Al1 Pd2 Pt13 (Amm2), intermediate pair by r2SCAN+SOC (remark: doubtful: it includes the strain energy of another functional's geometry) → pairwise interaction energy ΔE_int (positive = repulsive) 0.284 eV
TiRhP (P-62m), (10-10) surface, 10.8 Å film by HSEsol → theoretical VBM–CBM gap 0.00 eV
Pt3 Se10 Zr2 (C2/m), 2D form, 1-layer-thick film by r2SCAN+rVV10 → energy of cleavage 0.33 J/m2
potassium cyanide (Cc), (010) facet, d_slab = 8.7 Å by HSE12 → theoretical VBM–CBM gap 6.97 eV